{"compound": "Cr3MoGe4", "space_group": "R3, rhombohedral", "method": "DFT-PBEsol", "max. atomic moment [Bohr magnetons]": 1.02, "magnetic polarization J [T]": 0.33, "magnitude of the spin polarisation of the Fermi-level density of states [%]": 26, "lowest energy among non-FM spin configurations, referenced to FM [meV per magnetic atom]": 7}